Computed values

HISS predicts that an O vacancy with added F near the interface of amorphous ZrO2 on amorphous Al2O3 (0.1 Å into the amorphous Al2O3 from interface 1) (remark: one site in one model; a metastable level in HSE06; the glass itself may hold the carrier; the same calculation in HSE06 missed its lab check) has a 0/-1 trap level above the valence band edge of amorphous ZrO2 of 5.32 eV.